Computed values

According to DFT-PBEsol, tetragonal KNaIn2Si2 (space group P4mm) has a bulk modulus of 29 GPa.
At the SevenNet-0+D3(BJ) (machine-learned potential) level, triclinic In3GaS2Se4 (space group P1) shows a bulk modulus of 31 GPa.
According to WC, tetragonal Rb2KTeH (space group P4/mmm) has a mean electron mass of 0.45 m_e.
According to rev-vdW-DF2, tetragonal LaNiPdAs2 (space group I-4m2) (+1.5% (110) biaxial strain) (remark: without LO-TO splitting) has a top optical phonon of 225 cm-1.
According to WC, monoclinic Au2Sc2SeS3 (space group Cm) has a hole mass (harmonic mean over directions) of 0.792 m_e.
At the DFT-r2SCAN level, InGa2Al2N5 (space group I-4m2) (remark: without LO-TO splitting) shows a top optical phonon of 768 cm-1.
According to AM05, tetragonal Ca8Zn3Ag (space group P422) has a volume of 29.7 Å³/atom.
At the DFT-HSE06 level, MoW3O12 (space group Pm) (+1.6% biaxial strain in the (001) plane, other dimensions held) (remark: doubtful: two programs disagree under PBEsol) shows a computed band gap of 2.41 eV.